Q: What does PBEsol+DMFT give for Hf2CrB6 (10-10) in P6/mmm, hexagonal (4.6 Å thick film)?
A: The largest lasting moment of a d shell in the paramagnet is 1.061 μB, the largest instantaneous moment of a d shell is 2.122 μB and the mass enhancement of the quasiparticles is 2.120.

Task: estimate the HSE06 hybrid DFT result for PuSi (001) in Pnma, orthorhombic (11.2 Å thick film) (remark: doubtful: the result may have an error that comes from the set-up or the analysis).
Answer: largest spin moment on one atom 5.066 μB

Task: estimate the r2SCAN meta-GGA result for ordered Mg0.5Zn1.5MnSe3 in P-62m, hexagonal.
Answer: density of states within about 0.4 eV of the Fermi level 0.038 states/eV per atom, spin polarisation near the Fermi level 86.17 % and largest spin moment on one atom 4.429 μB

Task: estimate the mBEEF result for ordered In0.5Al0.5S in Ima2, orthorhombic.
Answer: electron effective mass 0.38 electron masses

Q: What does DFT (PBEsol) give for Li2CdSiSe3Te in Cm?
A: The lattice constant a is 8.323 Å, the lattice constant b is 8.154 Å, the lattice constant c is 7.108 Å, the density is 4.329 g/cm³, the mean distance to the nearest neighbour is 2.416 Å and the mean distance from Se to its 4 nearest neighbours is 2.496 Å.

Q: What does HSE06 hybrid DFT give for the (001) surface of ferberite (FeWO4) in P2/c (7.4 Å film)?
A: The ionization energy is 6.87 eV.

Q: What does AM05 give for the point defect Pd_Se^0 in a sheet of PdSeO3 (40 atoms per supercell) (remark: doubtful)?
A: The ionization energy is 5.01 eV.

Q: What does HSE06 hybrid DFT give for ordered Ge0.6Si0.4 (001) in I4_1/amd, tetragonal (H-capped slab of thickness 20.9 Å)?
A: The electron affinity is 3.50 eV.

Q: What does PET-MAD-S 1.6 (machine-learned potential) give for the point defect B_i^0 in Cu2In in Fd-3m, cubic (In-rich environment, 24 atoms per supercell)?
A: The formation energy is 2.35 eV.

Q: What does r2SCAN meta-GGA give for Ba2Ag in Pnma, orthorhombic?
A: The formation energy is -0.18 eV per atom.

Q: What does r2SCAN meta-GGA give for ordered In0.5Ga0.5LuO3 in C2/m, monoclinic?
A: The formation energy is -2.87 eV per atom.

Task: estimate the PET-MAD-S 1.6 (machine-learned potential) result for FrGaS2 (001) in C2/c, monoclinic (8.2 Å thick film).
Answer: surface energy 0.42 J/m²